Computed values

Q: What does r²SCAN+rVV10 give for YRhSe3 [P-1] (no spin)?
A: The formation enthalpy is -1.29 eV per atom.

Task: estimate the r2SCAN meta-GGA result for a (20-1)-oriented Cu6B12O25 surface [No. 5] (remark: may be polar).
Answer: γ_surf 1.19 J m-2

Task: estimate the r2SCAN meta-GGA result for ScYF6 [No. 11].
Answer: mean atomic volume 11.4 Å^3/atom

Task: estimate the r2SCAN meta-GGA result for Pb2HgLi [No. 99].
Answer: density ρ 10.41 g/cm3, formation energy with respect to competing phases 28 meV per atom, E_coh per atom 2.08 eV per atom and Fermi-level density of states 0.39 per eV per atom

Task: estimate the r2SCAN meta-GGA result for Pd2V [No. 71].
Answer: elastic shear modulus 78 GPa and Young's modulus E 204 GPa

Q: What does r²SCAN+U give for MnRhZrO5 [P21/c]?
A: The calculated E_g^dir is 0.90 eV.

Task: estimate the r2SCAN meta-GGA result for Mg2CrAu [C2/m].
Answer: density ρ 6.45 g/cm3, formation energy with respect to competing phases 233 meV per atom, E_coh per atom 2.73 eV per atom and Fermi-level density of states 0.41 per eV per atom

Task: estimate the r2SCAN meta-GGA result for In2IrO5 [P-1].
Answer: largest atomic magnetic moment 0.43 μ_B, saturation magnetization 0.00 T and energetic preference for ferromagnetism over the lowest-lying alternative ordering -16 meV per magnetic atom

Task: estimate the r2SCAN meta-GGA result for Ni2Ba3LiN3 [No. 66].
Answer: bulk modulus 64 GPa

Q: What does r2SCAN meta-GGA give for SrMn2Ge [Pna21]?
A: The largest atomic magnetic moment is 3.91 μ_B, the saturation magnetization is 0.03 T, the absolute spin polarisation at the Fermi level is 0.00 % and the energetic preference for ferromagnetism over the lowest-lying alternative ordering is -171 meV per magnetic atom.

Q: What does r2SCAN meta-GGA give for AlMn4Ti4 [No. 51]?
A: The elastic shear modulus is 60 GPa and the Young's modulus E is 142 GPa.

Task: estimate the r2SCAN meta-GGA result for Zr4C3 [No. 13].
Answer: net magnetization 0.00 Bohr magnetons per atom